Relaxed structures from a DFT study of a free-standing 1.48 nm diameter [100] nanowire of HfSi2 (Cmcm); 39 atoms per repeat

They can include metastable forms, forms that only their symmetry keeps from distorting, and reference structures, such as a clean host or a free molecule. Many lattices were held, and may come from another functional.

A wire (13 Hf and 26 Si atoms), relaxed in PBEsol:
39
Lattice="3.6583 0 0 0 25.4 0 0 -12.7 21.9971" pbc="T F F"
Si 0 6.797 4.115
Si 1.829 5.104 4.67
Si 0 3.506 5.06
Si 1.829 7.859 5.38
Hf 0 5.748 6.86
Hf 0 1.89 7.133
Hf 0 9.313 7.063
Si 1.829 3.792 7.271
Si 1.829 7.497 7.746
Si 1.829 11.197 7.783
Si 1.829 0.048 7.916
Si 1.829 5.586 9.066
Si 1.829 2.085 9.183
Si 1.829 9.308 9.221
Hf 0 0.296 9.917
Hf 0 3.874 9.865
Hf 0 7.445 9.903
Hf 0 11.101 9.898
Si 1.829 13.295 10.661
Si 1.829 0.322 11.991
Si 0 1.996 11.982
Si 1.829 3.851 11.988
Si 0 5.625 11.974
Si 1.829 7.442 12.014
Si 0 9.228 12.009
Si 1.829 10.915 11.963
Si 0 12.782 12.113
Hf 1.829 2.069 14.042
Hf 1.829 12.576 13.998
Hf 1.829 5.646 14.085
Hf 1.829 9.285 14.148
Si 0 3.874 14.852
Si 0 7.425 14.91
Si 0 11.142 15.125
Si 0 1.846 16.081
Si 0 9.267 16.472
Si 0 5.548 16.724
Hf 1.829 3.671 16.842
Hf 1.829 7.4 16.92

A wire (13 Hf and 26 Si atoms), relaxed in r2SCAN:
39
Lattice="3.6583 0 0 0 25.4 0 0 -12.7 21.9971" pbc="T F F"
Si 0 6.727 4.031
Si 1.829 5.037 4.562
Si 0 3.477 4.957
Si 1.829 7.783 5.336
Hf 0 5.754 6.77
Hf 0 9.318 7.022
Hf 0 1.884 7.064
Si 1.829 3.79 7.214
Si 1.829 7.499 7.699
Si 1.829 11.21 7.749
Si 1.829 0.05 7.892
Si 1.829 5.584 8.991
Si 1.829 2.095 9.113
Si 1.829 9.316 9.156
Hf 0 0.322 9.909
Hf 0 3.879 9.855
Hf 0 7.446 9.885
Hf 0 11.115 9.89
Si 1.829 13.366 10.737
Si 1.829 0.327 12.021
Si 0 1.99 11.997
Si 1.829 3.863 12.004
Si 0 5.634 11.98
Si 1.829 7.452 12.02
Si 0 9.233 12.007
Si 1.829 10.923 11.96
Si 0 12.812 12.131
Hf 1.829 12.544 14.033
Hf 1.829 2.075 14.068
Hf 1.829 5.655 14.112
Hf 1.829 9.288 14.171
Si 0 3.89 14.949
Si 0 7.431 15.002
Si 0 11.16 15.236
Si 0 1.838 16.118
Si 0 9.276 16.546
Si 0 5.541 16.831
Hf 1.829 3.655 16.92
Hf 1.829 7.409 17.005
